Calculations on Al substituting for In (site 1 of 5) in In5GaP4Sb2 [Pm] (1 in 10) with r2SCAN yield a substitution energy of -0.45 eV.
Calculations on CaLaGaS4 [P2_1/m] with PBEsol yield a volume of 22.6 Å³ per atom.
With PBEsol, we obtain for Ni6In2C [Fm-3m] an energy of formation of -0.16 eV per atom.
Calculations on ordered Ba0.5Sr0.5O [P4/mmm] with HSE06 yield a calculated band gap of 3.57 eV.
Calculations on the SrCa4Mg(1 0 1) surface [P4/mmm] (11.6 Å film) with r2SCAN+SOC yield a calculated band gap of 0.00 eV.
Calculations on MnCoFe3Ni3 [I4mm] with PBEsol yield an energy of formation of 0.05 eV per atom.
Calculations on the (101) surface of Sr2Pd [I4/mcm] (10.1 Å film) with HSE12s yield a density of states within about 0.2 eV of the Fermi level of 0.569 states/eV per atom.
Calculations on a sheet of Bi2Sb3GaTe9 [Cm] (1 layer) with N12 (remark: doubtful: it includes the strain energy of another functional's geometry) yield an energy of formation of -0.15 eV per atom.
Calculations on Pd6Ge2As [P-62m] with PET-OMat-S (machine-learned potential) yield a shear modulus (Hill average) of 33.08 GPa, a Young's modulus (Hill average) of 92.30 GPa, an elastic constant C11 of 201.6 GPa, an elastic constant C12 of 140.1 GPa, an elastic constant C13 of 138.7 GPa and an elastic constant C33 of 140.7 GPa.
Calculations on a substitutional I impurity at the Se site (ISe) (site 2 of 3) in monoclinic arsenic triselenide [P2_1/c] (1 in 24) with HSE06+D3(BJ) yield a calculated gap between filled and empty levels of 0.932 eV, a net spin moment of the cell of 1 μB and a largest spin moment on one atom of 0.354 μB.
With r2SCAN, we obtain for Ag2AlGaSe4 [Pc] a hole mass (harmonic mean over directions) of 0.407 m_e and an energy of mixing from AgAlSe2 and AgGaSe2 in the Pna21 structure of 1.439 meV/atom.
With PBEsol, we obtain for a substitutional Zn impurity at the Pd site (ZnPd) (site 5 of 5) in MnPd12Au3 [P4/mmm] (1 in 24) a substitution energy of -1.24 eV.
With LDA, we obtain for Li2BaSrSb2 [P-3m1] (remark: doubtful: it includes the strain energy of another functional's geometry) an energy of formation of -1.00 eV per atom.
With TASK, we obtain for neutral Li in an interstitial position (Li_i) in MgLu2TiO6 [P2_1/c] (40-atom cell) a calculated widest gap near the Fermi level of 4.104 eV and a calculated gap between filled and empty levels of 0.000 eV.
Calculations on a substitutional Sr impurity at the Pb site (SrPb) (site 3 of 3) in Pb3HfZr2O9 [P3m1] (1 in 9) with SevenNet-l3i5 (machine-learned potential) yield a substitution energy of -3.86 eV.
With PET-OMAD-S (machine-learned potential), we obtain for the LaGa3Al(1 0 0) surface [I4mm] (4.5 Å film) a surface energy of 0.66 J/m².